{"compound": "Na(110) on a TiAl-terminated Ti₃AlN(111) substrate", "method": "r2SCAN+rVV10", "reversible work per unit area to separate the interface into two free surfaces [J m⁻²]": 1.39, "work of adhesion (capped at twice the metal surface energy) [J m⁻²]": 0.526, "angle of contact [°]": 0, "interfacial distance [angstrom]": 2.67}